Sb2(HPO3)3 (P-1) by DFT-r2SCAN → 11 component of the elastic stiffness tensor in Voigt notation 25.7 GPa, 12 component of the elastic stiffness tensor in Voigt notation 6.9 GPa, 13 component of the elastic stiffness tensor in Voigt notation 11.5 GPa, 22 component of the elastic stiffness tensor in Voigt notation 63.6 GPa, 23 component of the elastic stiffness tensor in Voigt notation 20.7 GPa, 33 component of the elastic stiffness tensor in Voigt notation 44.5 GPa
HfZrRhCu (F-43m) by DFT-r2SCAN → interband ε_2 at 0.5 eV 95, interband ε_2 at 0.75 eV 90, interband ε_2 at 1 eV 38, interband ε_2 at 1.25 eV 19, interband ε_2 at 1.5 eV 13, interband ε_2 at 2 eV 11
Ra2MnNbO6 (I4/mmm) by r²SCAN+SOC → MCA constant 0.80 MJ/m³, magnetic anisotropy energy (MAE) 0.70 meV per magnetic atom
Rb3DyTm2Te6 (C2/m) by r²SCAN+rVV10 → volume per atom 36.0 Å^3/atom
La8IrSn2 (C2/m), 119Sn Mössbauer parameters by DFT-r2SCAN → tin isomer shift referenced to SnO2 or CaSnO3 1.82 mm/s, Mössbauer quadrupole splitting of tin 0.49 mm/s, principal EFG component V_zz at the Sn site -5.36 ×10²¹ V/m², asymmetry parameter η of the Sn EFG tensor 0.81
CaSnO3 (Cmcm) by DFT-r2SCAN → 11 component of the elastic stiffness tensor in Voigt notation 365 GPa, 12 component of the elastic stiffness tensor in Voigt notation 64.4 GPa, 13 component of the elastic stiffness tensor in Voigt notation 50.6 GPa, 22 component of the elastic stiffness tensor in Voigt notation 228 GPa, 23 component of the elastic stiffness tensor in Voigt notation 111 GPa, 33 component of the elastic stiffness tensor in Voigt notation 309 GPa
AgRhS2 (R-3m) by DFT-HSE06 → computed energy gap 1.64 eV
Ni4BP (P4/mmm) by DFT-r2SCAN → Ni–B nearest-neighbor distance 2.12 angstrom, Ni–P nearest-neighbor distance 2.22 angstrom
ZnPdF6 (R-3) by DFT-r2SCAN → Pugh ratio (K/G) 1.41, v_l 4.07 km s⁻¹, shear sound velocity 2.46 km s⁻¹, Debye-averaged speed of sound 2.71 km s⁻¹, Debye temperature 352 K, glass limit of κ_lat 0.95 W/(m K)
TiPd4Au2 (C2/m) by DFT-r2SCAN → density of states at the Fermi level with spin-orbit coupling 0.64 per eV per atom
Y2Nb4Al3C3 (C2/c) by DFT-r2SCAN → electronic density of states at the Fermi level N(E_F) 0.48 per eV per atom
TaNbSn (I4mm) by DFT-r2SCAN → principal EFG component V_zz at the Ta site -12.1 ×10²¹ V/m², asymmetry parameter η of the Ta EFG tensor 0.00, Ta quadrupolar coupling constant C_Q (absolute value) 928 MHz, highest NQR transition frequency for Ta 199 MHz, principal EFG component V_zz at the Nb site -4.98 ×10²¹ V/m², asymmetry parameter η of the Nb EFG tensor 0.00